DFT results

At the r2SCAN+rVV10 level, one Na atom on free-standing monolayer 1H-MoS2 with a 21.8° tilt boundary of pentagons and heptagons, with S-S bonds (where it lands) (remark: this method missed its lab check) shows an absolute out-of-plane displacement from the sheet mid-plane of 3.38 Å. At the r2SCAN+rVV10 level, a lone titanium (Ti) atom on free-standing pristine monolayer 1H-MoS2, lattice stretched 4% in both in-plane directions (at the saddle point for penetration through the sheet) shows an absolute out-of-plane displacement from the sheet mid-plane of 0.59 Å, an electrons lost by Ti according to Bader charge analysis of 1.46 e, a μ_Ti (Hirshfeld) of 0.10 μ_B, a net spin moment of 2 μ_B, a r_min(Ti–S) of 2.29 Å and a r_min(Ti–Mo) of 2.42 Å. At the r2SCAN+rVV10 level, one Sc atom on a perfect GaS monolayer without a substrate (at its most stable site) (remark: a lower state that displaces an atom of the sheet isn't counted) shows an absolute out-of-plane displacement from the sheet mid-plane of 3.30 Å, an electrons lost by Sc according to Bader charge analysis of 1.60 e, a μ_Sc (Hirshfeld) of 0.23 μ_B, a net spin moment of 1 μ_B, a r_min(Sc–S) of 2.44 Å and a r_min(Sc–Ga) of 2.54 Å. According to r2SCAN+rVV10, one Cs atom on free-standing graphene with a six-atom hole (one ring) whose 6 rim atoms are replaced by N (where it lands) (remark: this method missed its lab check) has an absolute out-of-plane displacement from the sheet mid-plane of 1.21 Å. According to r2SCAN+rVV10, single V atom on freestanding pristine monolayer 1H-MoTe2 (at the saddle point for penetration through the sheet) has an absolute out-of-plane displacement from the sheet mid-plane of 2.39 Å, an electrons lost by V according to Bader charge analysis of 0.85 e, a μ_V (Hirshfeld) of 2.56 μ_B, a net spin moment of 3 μ_B, a r_min(V–Te) of 2.49 Å and a r_min(V–Mo) of 2.57 Å. According to r2SCAN+rVV10, single Cr atom on unsupported graphene with a six-carbon pore, one hexagon in size, whose 6 pore-edge atoms are substituted by O (at the site where it adsorbs) (remark: this method missed its lab check) has an absolute out-of-plane displacement from the sheet mid-plane of 0.27 Å. According to r2SCAN+rVV10, single Mg atom on unsupported graphene with a six-carbon pore, one hexagon in size, whose 6 pore-edge atoms are substituted by O (at the site where it adsorbs) (remark: this method missed its lab check) has an absolute out-of-plane displacement from the sheet mid-plane of 2.50 Å. According to r2SCAN+rVV10, one Cu adatom on free-standing monolayer h-BN with a four-atom hole (one N and its three neighbours) whose 6 rim atoms each carry one H (at the saddle point for penetration through the sheet) has an absolute out-of-plane displacement from the sheet mid-plane of 0.00 Å, an electrons lost by Cu according to Bader charge analysis of 0.07 e, a μ_Cu (Hirshfeld) of 0.49 μ_B, a net spin moment of 1 μ_B, a r_min(Cu–N) of 2.15 Å and a deformation energy of the sheet of 0.67 eV. At the r2SCAN+rVV10 level, individual Ir atom on a free-standing 1H-MoS2 membrane with a single-atom Mo vacancy (at its most stable site) shows an absolute out-of-plane displacement from the sheet mid-plane of 0.00 Å, an electrons lost by Ir according to Bader charge analysis of 0.42 e, a μ_Ir (Hirshfeld) of 0.18 μ_B, a net spin moment of 1 μ_B, a r_min(Ir–S) of 2.34 Å and a r_min(Ir–Mo) of 2.94 Å. At the r2SCAN+rVV10 level, one Sr atom on free-standing single-layer h-BN with a one-ring hole of six atoms, mono-H-terminated at its 6 rim atoms (at the saddle point for penetration through the sheet) shows an absolute out-of-plane displacement from the sheet mid-plane of 0.54 Å, an electrons lost by Sr according to Bader charge analysis of 1.35 e, a μ_Sr (Hirshfeld) of 0.02 μ_B, a net spin moment of 0 μ_B, a r_min(Sr–H) of 2.28 Å and a r_min(Sr–N) of 2.63 Å. According to r2SCAN+rVV10, one Sn atom on free-standing pristine monolayer 1T-HfSe2 (at the transition state for passing through) has an absolute out-of-plane displacement from the sheet mid-plane of 0.15 Å, an electrons lost by Sn according to Bader charge analysis of 0.19 e, a μ_Sn (Hirshfeld) of 0.00 μ_B, a net spin moment of 0 μ_B, a r_min(Sn–Hf) of 2.75 Å and a deformation energy of the sheet of 4.14 eV. According to r2SCAN+rVV10, one Ni atom on a perfect InSe monolayer without a substrate (at its most stable site) has an absolute out-of-plane displacement from the sheet mid-plane of 0.45 Å, an electrons lost by Ni according to Bader charge analysis of -0.33 e, a μ_Ni (Hirshfeld) of 0.00 μ_B, a net spin moment of 0 μ_B, a r_min(Ni–In) of 2.54 Å and a r_min(Ni–Se) of 2.58 Å. According to r2SCAN+rVV10, one Sb adatom on free-standing monolayer 1H-MoS2 with three vacant S columns around one ring (at the saddle point for penetration through the sheet) has an absolute out-of-plane displacement from the sheet mid-plane of 0.00 Å, an electrons lost by Sb according to Bader charge analysis of -0.63 e, a μ_Sb (Hirshfeld) of 0.00 μ_B, a net spin moment of 1 μ_B, a r_min(Sb–Mo) of 2.52 Å and a deformation energy of the sheet of 3.12 eV. At the r2SCAN+rVV10 level, single niobium adatom on suspended monolayer TiS2 (1T polytype) without defects (at the saddle point for penetration through the sheet) shows an absolute out-of-plane displacement from the sheet mid-plane of 0.83 Å, an electrons lost by Nb according to Bader charge analysis of 1.41 e, a μ_Nb (Hirshfeld) of 0.00 μ_B, a net spin moment of 1 μ_B, a r_min(Nb–S) of 2.28 Å and a r_min(Nb–Ti) of 2.68 Å. At the r2SCAN+rVV10 level, Hf adatom on pristine freestanding monolayer h-BN (at the saddle point for penetration through the sheet) shows an absolute out-of-plane displacement from the sheet mid-plane of 1.29 Å, an electrons lost by Hf according to Bader charge analysis of 1.87 e, a μ_Hf (Hirshfeld) of 0.79 μ_B, a net spin moment of 2 μ_B, a r_min(Hf–N) of 1.99 Å and a r_min(Hf–B) of 2.28 Å. At the r2SCAN+rVV10 level, single Ir atom on unsupported 1H-phase MoSe2 monolayer with a pore left by removing one Mo and its full shell of six Se (at its most stable site) shows an absolute out-of-plane displacement from the sheet mid-plane of 0.09 Å, an electrons lost by Ir according to Bader charge analysis of -0.57 e, a μ_Ir (Hirshfeld) of 0.03 μ_B, a net spin moment of 1 μ_B, a r_min(Ir–Mo) of 2.35 Å and a r_min(Ir–Se) of 2.39 Å. According to r2SCAN+rVV10, one Ne atom on free-standing monolayer h-BN with a divacancy (in its well within the opening) has a distance from the centre plane of the sheet of 2.77 Å, a lateral offset from the center of the defect of 0.19 Å, an atoms-in-molecules (Bader) charge of the neon atom of -0.01 e, a distance d(Ne–B) from the guest Ne to the sheet's closest B of 3.30 Å, a distance d(Ne–N) from the guest Ne to the sheet's closest N of 3.22 Å and a guest-induced pore widening (mean lateral shift of the nearest atoms away from the guest) of 0.00 Å. According to r2SCAN+rVV10, one Li atom on free-standing single-layer h-BN with a one-ring hole of six atoms, mono-H-terminated at its 6 rim atoms (at the site where it adsorbs) (remark: this method missed its lab check) has an absolute out-of-plane displacement from the sheet mid-plane of 1.82 Å. At the r2SCAN+rVV10 level, isolated Co atom on substrate-free 1H-MoSe2 single layer with a through-thickness Se divacancy, one Se atom missing from each face at the same lateral site (at the site where it adsorbs) (remark: this method missed its lab check) shows an absolute out-of-plane displacement from the sheet mid-plane of 1.87 Å. At the r2SCAN+rVV10 level, one Mo atom on free-standing pristine graphene sheet under 2% biaxial tension (at the site where it adsorbs) (remark: this method missed its lab check) shows an absolute out-of-plane displacement from the sheet mid-plane of 2.49 Å. At the rev-vdW-DF2 level, single Ag atom on freestanding pristine monolayer 1H-TaS2 (at the saddle point for penetration through the sheet) shows an absolute out-of-plane displacement from the sheet mid-plane of 1.52 Å, an electrons lost by Ag according to Bader charge analysis of 0.21 e, a μ_Ag (Hirshfeld) of 0.00 μ_B, a net spin moment of 0 μ_B, a r_min(Ag–S) of 2.28 Å and a r_min(Ag–Ta) of 2.81 Å. At the r2SCAN+rVV10 level, one Ti atom on free-standing monolayer 1H-WS2 with two neighbouring empty S columns (at the transition state for passing through) shows an absolute out-of-plane displacement from the sheet mid-plane of 0.61 Å, an electrons lost by Ti according to Bader charge analysis of 1.33 e, a μ_Ti (Hirshfeld) of 0.42 μ_B, a net spin moment of 2 μ_B, a r_min(Ti–S) of 2.45 Å and a r_min(Ti–W) of 2.49 Å. According to r2SCAN+rVV10, one Au adatom on free-standing monolayer 1H-MoS2 with three vacant S columns around one ring (at the saddle point for penetration through the sheet) has an absolute out-of-plane displacement from the sheet mid-plane of 0.84 Å, an electrons lost by Au according to Bader charge analysis of -0.70 e, a μ_Au (Hirshfeld) of 0.02 μ_B, a net spin moment of 1 μ_B, a r_min(Au–Mo) of 2.54 Å and a deformation energy of the sheet of 2.44 eV. At the r2SCAN+rVV10 level, single Ta atom on freestanding 1T-PtS2 monolayer with two S vacancies at nearest sites on opposite faces (at the site where it adsorbs) (remark: this method missed its lab check) shows an absolute out-of-plane displacement from the sheet mid-plane of 1.25 Å. At the r2SCAN+rVV10 level, an isolated K atom on suspended graphene with a 555-777 reconstructed double vacancy (at the site where it adsorbs) (remark: this method missed its lab check) shows an absolute out-of-plane displacement from the sheet mid-plane of 2.47 Å. At the r2SCAN+rVV10 level, individual Rh atom on a free-standing 1H-MoSe2 membrane with a single-atom Mo vacancy (at the site where it adsorbs) (remark: this method missed its lab check) shows an absolute out-of-plane displacement from the sheet mid-plane of 2.50 Å. According to r2SCAN+rVV10, one Cu adatom on free-standing monolayer 1H-MoS2 with three vacant S columns around one ring (at the site where it adsorbs) (remark: this method missed its lab check) has an absolute out-of-plane displacement from the sheet mid-plane of 1.81 Å. According to r2SCAN+rVV10, one Sr atom on free-standing monolayer 1H-MoS2 with two S vacancies, one in each face and as close as they can be (where it lands) (remark: this method missed its lab check) has an absolute out-of-plane displacement from the sheet mid-plane of 2.81 Å. At the rev-vdW-DF2 level, one He atom on free-standing pristine monolayer 1H-TaS2 (in its well within the opening) shows a distance from the centre plane of the sheet of 0.00 Å, an atoms-in-molecules (Bader) charge of the helium atom of -0.10 e, a distance d(He–Ta) from the guest He to the sheet's closest Ta of 2.04 Å, a guest-induced pore widening (mean lateral shift of the nearest atoms away from the guest) of 0.12 Å, a maximum atomic displacement in the sheet of 0.12 Å and a total magnetic moment of 0.00 μ_B. At the r2SCAN+rVV10 level, single Ir atom on freestanding 1T-TiS2 monolayer with two S vacancies at nearest sites on opposite faces (at its most stable site) shows an absolute out-of-plane displacement from the sheet mid-plane of 0.67 Å, an electrons lost by Ir according to Bader charge analysis of -0.43 e, a μ_Ir (Hirshfeld) of 0.02 μ_B, a net spin moment of 2.99 μ_B, a r_min(Ir–S) of 2.27 Å and a r_min(Ir–Ti) of 2.38 Å. According to r2SCAN+rVV10, one Sr atom on an ideal, vacancy-free hexagonal bilayer SiO2 film (free-standing) (at the site where it adsorbs) (remark: this method missed its lab check) has an absolute out-of-plane displacement from the sheet mid-plane of 3.14 Å. At the r2SCAN+rVV10 level, Hf adatom on suspended graphene with a 5-7 tilt grain boundary (misorientation angle 21.8°) (at the site where it adsorbs) (remark: this method missed its lab check) shows an absolute out-of-plane displacement from the sheet mid-plane of 1.56 Å.